With r²SCAN, we obtain for ZrTa14Nb [Cmmm] an imaginary part of the dielectric constant due to interband transitions at 3 eV of 15 and an imaginary part of the dielectric constant due to interband transitions at 5 eV of 15. With r²SCAN, we obtain for VCo3In2 [P4/mmm] a local magnetic moment on V of 0.22 Bohr magnetons. Calculations on RhPdZn6 [Fmmm] with r²SCAN yield an unscreened Drude plasma frequency ħω_p of 6.28 eV, a smallest eigenvalue of the unscreened plasma frequency tensor of 5.76 eV, an energy of the lowest plasmon mode of 13.38 eV, a localised surface plasmon Q factor (−ε_1/ε_2) for 633 nm light of 0.99, a solar absorptivity of the opaque material of 27 % and a visible light transmittance of a 10 nm film of 31 %. With HSE06, we obtain for Na3CeV2Se6 [C2/m] a computed minimum direct band gap of 1.57 eV. With r²SCAN+rVV10 shifted to the HSE06 gap, we obtain for KAg2AsSe3S [Cm] a computed absorption onset relative to the band gap of 0.77 eV, a photon energy hν at the 10 per micron onset of direct absorption of 2.27 eV, a coefficient of direct absorption for 589 nm light of 4.5 per μm and an ideal solar cell efficiency η (thickness L = 0.5 μm, direct absorption) of 14.1 %. Calculations on LaEu3V4O16 [C222] with r²SCAN yield a net magnetic moment μ of 0.75 μB/atom. With r²SCAN, we obtain for Sc2TaN3 [Pnma] a d_NN(Ta–N) of 2.19 Å and a d_NN(Sc–N) of 2.21 Å. With r²SCAN, we obtain for Pt2Ge [I4/mmm] a mean atoms-in-molecules (AIM) basin volume for Pt of 19.4 Å^3 and a mean atoms-in-molecules (AIM) basin volume for Ge of 11.1 Å^3. With r²SCAN, we obtain for Ti6CoN [P-1] a net magnetic moment μ of 0.00 μB/atom. With r²SCAN, we obtain for Sr3Ni4Cu2P6 [Immm] a Sr 4d contribution to N(E_F) in states per eV per Sr atom of 0.26, a Ni 3d contribution to N(E_F) in states per eV per Ni atom of 0.71, a Cu 3d contribution to N(E_F) in states per eV per Cu atom of 0.16 and a P 3p contribution to N(E_F) in states per eV per P atom of 0.46. With r²SCAN+rVV10, we obtain for TlAgI2 [I4/mcm] an I quadrupolar coupling constant C_Q (absolute value) of 156 MHz and a maximum iodine nuclear quadrupole resonance (NQR) frequency of 45.3 MHz. With r²SCAN, we obtain for La2Mg16Zn [R3m] a stiffness coefficient c11 of 83.6 GPa, a stiffness coefficient c12 of 23.6 GPa, a stiffness coefficient c13 of 15.0 GPa, a stiffness coefficient c33 of 91.9 GPa, a stiffness coefficient c44 of 29.9 GPa and a stiffness coefficient c14 of -1.3 GPa. Calculations on InSnIBr4 [C2/m] with r²SCAN+rVV10 yield a zz component of the I electric-field-gradient tensor in its principal axis system of -35.0 ×10²¹ V/m², an EFG asymmetry (I) of 0.34, an I quadrupolar coupling constant C_Q (absolute value) of 582 MHz and a maximum iodine nuclear quadrupole resonance (NQR) frequency of 171 MHz. Calculations on YCoIrSi2 [I-4m2] with r²SCAN yield an electron occupation of the 3p subshell per silicon atom of 2.9 and a band center ε_3p − E_F of occupied Si states of -4.22 eV. Calculations on CsCe2AgSe4 [Cmcm] with r²SCAN+rVV10 yield a computed band gap of 0.74 eV. Calculations on DyP [Fm-3m] with r²SCAN yield a mean atoms-in-molecules (AIM) basin volume for Dy of 16.2 Å^3 and a mean atoms-in-molecules (AIM) basin volume for P of 29.2 Å^3. With r²SCAN, we obtain for MgPdAu4 [C2/m] an E_form of -0.33 eV/atom. Calculations on Sc6Mn5Al7 [P63/mcm] with r²SCAN yield a zz component of the Sc electric-field-gradient tensor in its principal axis system of 1.14 ×10²¹ V/m², an EFG asymmetry (Sc) of 0.08, a Sc quadrupolar coupling constant C_Q (absolute value) of 6.09 MHz and a maximum scandium nuclear quadrupole resonance (NQR) frequency of 1.30 MHz. With r²SCAN, we obtain for Sr3Te4O11 [P-1] a m_e* at 13° from [111] of 1.3 m_e, an effective electron mass at 4° to the a direction of 1.4 m_e and a m_e* at 2° from [01−1] of 10 m_e. Calculations on CsKTlCl3 [P21/m] with r²SCAN+rVV10 yield a d_NN(Tl–Cl) of 3.05 Å, a d_NN(K–Cl) of 3.11 Å and a d_NN(Cs–Cl) of 3.45 Å. Calculations on Zr3IBr7 [P3m1] with r²SCAN+rVV10 shifted to the HSE06 gap yield a n(E ⊥ c) at 589 nm of 2.71 and a n (E ∥ c, λ = 589 nm) of 2.47. Calculations on PtGa3 [Cmcm] with r²SCAN yield a bulk elastic modulus of 117 GPa. With r²SCAN, we obtain for CaRh2O6 [P-31m] a max. atomic-sphere spin moment m_s of 0.78 Bohr magnetons. Calculations on La2Au4Ga3Si [P-4m2] with r²SCAN yield a color coordinate L* of 79, a redness (a*) of -3, a color parameter b* of 5 and a chroma in the CIE L*a*b* colour space of 5.